Simulation summary

Within DFT (r2SCAN), an O atom (bonded to 1 In, 2 Ga and 1 Zn; 3.83 Å from the defect) at an O vacancy holding one H (charge -1; as H on metal; the missing O was bonded to 1 In, 1 Ga and 1 Zn; nearest metals In at 1.8 Å, Zn at 1.9 Å, Ga at 2.1 Å, In at 2.7 Å and In at 3.5 Å) in amorphous InGaZnO4 (remark: not checked against measurements; a learned potential made the glass; it may ionize in a larger cell; metals trap two of the electrons, and in HSE06 such forms are almost never as stable as charge +1; without the cell's charged background, about 0.2 eV higher per unit of positive charge; with the core hole its sign may differ) is found to have an initial-state ΔBE(O 1s) vs. the O mean in the defect-free film of -0.02 eV and a defect-induced initial-state shift in the O 1s binding energy of the same atom of -0.20 eV.